Simulation summary

formula; space group; case; theory; remark; Seebeck coefficient at 300 K (doping 1e+18 per cm³) [μV/K]; Seebeck coefficient at 300 K (doping 1e+19 per cm³) [μV/K]; Seebeck coefficient at 300 K (doping 1e+20 per cm³) [μV/K]; Seebeck coefficient at 300 K (doping 1e+21 per cm³) [μV/K]
La(CN2)F; Cmcm; electrons; HSE06 with spin–orbit coupling; -; -458; -264; -98; -22
BaAu2SnSeS3; P1; electron transport; r2SCAN with spin–orbit coupling; The undoped crystal's own electrons and holes change the coefficient by 10 μV/K or more up to 10¹⁸ per cm³ at 900 K, and the second set's often at heavier doping and lower temperature too. Those values hang on the gap, and on giving electrons and holes the same relaxation time. r2SCAN usually makes a gap too narrow. HSE06 gives these bands a gap of 1.42 eV; -382; -193; -61; -48
tantalum ruthenium arsenide (TaRuAs); F-43m; electron transport; HSE06 with spin–orbit coupling; -; -464; -270; -104; -51
Ba6BiP3; P21/m; holes; HSE06 with spin–orbit coupling; -; 493; 298; 123; 6
hexagonal tungsten(VI) oxide; P6/mmm; p-type conduction; r2SCAN with spin–orbit coupling; The undoped crystal's own electrons and holes change the coefficient by 10 μV/K or more up to 10¹⁸ per cm³ at 600 K and up to 10¹⁹ at 900 K, and the second set's often at heavier doping and lower temperature too. Those values, of which some even have their sign reversed, hang on the gap, and on giving electrons and holes the same relaxation time. r2SCAN usually makes a gap too narrow. HSE06 gives these bands a gap of 1.68 eV; 722; 524; 326; 133
C7H5KOS (potassium thiobenzoate); C2/c; electron transport; HSE06 with spin–orbit coupling; -; -558; -360; -170; -57
α-zinc orthovanadate; -; electron transport; r2SCAN with spin–orbit coupling; -; -740; -542; -343; -145
Sr3Sc2TeO9; P-3m1; electron transport; r2SCAN with spin–orbit coupling; -; -567; -376; -226; -113